DFT results

LDA predicts that a neutral vacancy on the Pb sublattice (VPb) in scrutinyite (PbO₂) (Pb-rich environment, 24 atoms per supercell) (remark: doubtful: it includes the strain energy of another functional's geometry) has an E_f of 10.02 eV.

SCAN predicts that a neutral In-on-Sb antisite defect (InSb) (site 1 of 6) in indium gallium aluminum antimonide (In₂Ga₃AlSb₆) (space group P1, #1) (supercell size: 24 atoms, reference: pure elements) (remark: doubtful: it includes the strain energy of another functional's geometry) has an E_f of 0.98 eV.

GGA-PBEsol predicts that a neutral vacancy on the Sc sublattice (VSc) in scandium gallium aluminum oxide (ScGa₂AlO₆) (space group R3, #146) (supercell size: 40 atoms, reference: pure elements) has an E_f of 12.99 eV.

PET-OMat-S (machine-learned potential) predicts that a neutral vacancy on the Se sublattice (VSe) in cadmium zinc selenide (CdZnSe₂) (space group P-4m2, #115) (supercell size: 32 atoms, reference: pure elements) has an E_f of 2.54 eV.

LDA predicts that a neutral Sb self-interstitial (Sbᵢ) in Bi₂Sb₂STe₅ (space group Cm, #8) (supercell size: 30 atoms, reference: pure elements) (remark: doubtful: it includes the strain energy of another functional's geometry) has an E_f of 1.20 eV.

PET-OMat-S (machine-learned potential) gives a neutral H interstitial defect (Hᵢ) in ZrCuSiP (space group P4/nmm, #129) (supercell size: 32 atoms, reference: pure elements) an E_f of 0.69 eV.

SevenNet-l3i5+D3(BJ) (machine-learned potential) predicts that a neutral vacancy on the C sublattice (VC) (next to 3 Si and 1 Sn) in SnSi₄C₅ (space group I-4, #82) (supercell size: 30 atoms, reference: pure elements) has an E_f of 1.83 eV.

revPBE+D3(BJ) predicts that a neutral Li self-interstitial (Liᵢ) in Li₃AsO₄ (space group Pmn2₁, #31) (supercell size: 32 atoms, reference: pure elements) (remark: doubtful: it includes the strain energy of another functional's geometry) has an E_f of 0.63 eV.

MACE-MPA-0 (machine-learned potential) gives a neutral vacancy on the Ag sublattice (VAg) (site 1 of 2) in silver rhenium technetium oxide (Ag₂ReTcO₈) (space group I-4, #82) (supercell size: 24 atoms, reference: pure elements) an E_f of 0.54 eV.

GGA-PBEsol predicts that a neutral Ge vacancy (next to 3 S and 3 Se) in SnGe3SSe3 (space group R3m) (32-atom cell, from the pure elements) (remark: doubtful: it includes the strain energy of another functional's geometry) has an E_f of 1.00 eV.

r²SCAN+rVV10 gives a neutral vacancy on the Al sublattice (VAl) (site 2 of 2) in D022 ZrAl₃ (space group I4/mmm, #139) (Al-rich environment, 36 atoms per supercell) (remark: doubtful: it includes the strain energy of another functional's geometry) an E_f of 2.64 eV.

GGA-PBEsol predicts that a neutral vacancy on the Pd sublattice (VPd) (next to 6 Pd and 2 Zn) in LaYPd₅Zn₅ intermetallic (space group P3m1, #156) (supercell size: 36 atoms, reference: pure elements) has an E_f of 1.82 eV.

GGA-PBE gives a neutral vacancy on the Ga sublattice (VGa) (next to 1 Ga, 1 S and 2 Se) in a sheet of Ga₂SeS (supercell size: 36 atoms, reference: pure elements) an E_f of 2.92 eV.

optB88-vdW predicts that a neutral vacancy on the O sublattice (VO) (next to 2 Nb) in tantalum niobium oxide (TaNbO₅) (space group Pm, #6) (supercell size: 28 atoms, reference: pure elements) (remark: doubtful: it includes the strain energy of another functional's geometry) has an E_f of 5.04 eV.

MS2 gives a neutral O interstitial defect (Oᵢ) in Cs₃HF₂ (space group Immm, #71) (supercell size: 30 atoms, reference: pure elements) (remark: doubtful: it includes the strain energy of another functional's geometry) an E_f of -3.31 eV.

MACE-MPA-0 (machine-learned potential) predicts that a neutral vacancy on the P sublattice (VP) in aluminum phosphide (AlP) (space group I-4m2, #119) (biaxially strained by -2% in the (001) plane, supercell of 32 atoms, aluminum-rich) has an E_f of 1.96 eV.